{"formula": "amorphous SiO2/largely crystalline HfO2 with a layer of W oxide", "xc": "DFT-r2SCAN", "remark": "a learned potential made the glass", "thickness added by the inserted layer [Å]": 4.416, "E_form per cation w.r.t. crystalline oxide [eV]": 0.203}